First-principles data

WO₃(001) (monoclinic, clean surface), ordered monolayer of the carboxylic acid C7HF5O2 (R-COOH → RCOO* + H*, R = pentafluorophenyl, H* on a surface anion), 1.84 molecules per square nanometre, with 1 in the computational cell
functional: rev-vdW-DF2
remark: this kind of calculation missed its lab check; such changes were mostly too negative; protons moved, so the layer isn't quite the equation's product
coating-induced vacuum level shift without band bending: -0.81 eV

adsorbate-free Co(0001) surface, ordered monolayer of the carboxylic acid C19H38O2 (R-COOH → RCOO* + ½ H2, R = octadecyl), 3.81 molecules per square nanometre, with 1 in the computational cell
functional: optB88-vdW on rev-vdW-DF2 geometries
remark: this kind of calculation missed its lab check; such changes were mostly too negative; noisy by about 0.05 eV
Φ_coated − Φ_uncoated: -1.36 eV

unfunctionalized GaN(101̄0), ordered monolayer of the carboxylic acid C9H18O2 (R-COOH → RCOO* + H*, R = octyl, H* on a surface anion), 3.04 molecules per square nanometre, with 1 in the computational cell
functional: rev-vdW-DF2
remark: this kind of calculation missed its lab check; such changes were mostly too negative
coating-induced vacuum level shift without band bending: -1.27 eV

adsorbate-free Rh(111) surface, ordered monolayer of the thiol C11H24S (R-SH → RS* + ½ H2, R = undecyl), 4.6 molecules per square nanometre, with 2 in the computational cell
functional: rev-vdW-DF2
remark: this kind of calculation missed its lab check; such changes were mostly too negative
Φ_coated − Φ_uncoated: -1.73 eV

bare Nb(110), ordered monolayer of the carboxylic acid C13H26O2 (R-COOH → RCOO* + ½ H2, R = dodecyl), 4.34 molecules per nm², 1 per cell
functional: BEEF-vdW on rev-vdW-DF2 geometries
remark: this kind of calculation missed its lab check; such changes were mostly too negative; a carboxylate has bent over, and binds through its carbon too
Φ_coated − Φ_uncoated: -1.08 eV

adsorbate-free Ir(111) surface, ordered monolayer of the thiol C11H25NS (R-SH → RS* + ½ H2, R = 11-aminoundecyl), 5.24 molecules per square nanometre, with 1 in the computational cell
functional: rev-vdW-DF2
remark: this kind of calculation missed its lab check; such changes were mostly too negative
Φ_coated − Φ_uncoated: -2.67 eV

hydroxylated wurtzite ZnO(0001), with 5.6 bridging OH per nm², ordered monolayer of the aminosilane C22H49NSi (O-H* + R-SiMe2(NMe2) → O-SiMe2R* + HNMe2, R = octadecyl), 2.77 molecules per square nanometre, with 1 in the computational cell
functional: r2SCAN+rVV10 on rev-vdW-DF2 geometries
remark: this kind of calculation missed its lab check; the polar slab has an unscreened field; such changes were mostly too negative
coating-induced vacuum level shift without band bending: 0.82 eV

bare Ni(111), ordered monolayer of the carboxylic acid C9H18O2 (R-COOH → RCOO* + ½ H2, R = octyl), 3.85 molecules per nm², 1 per cell
functional: BEEF-vdW on rev-vdW-DF2 geometries
remark: this kind of calculation missed its lab check; such changes were mostly too negative
Φ_coated − Φ_uncoated: -1.19 eV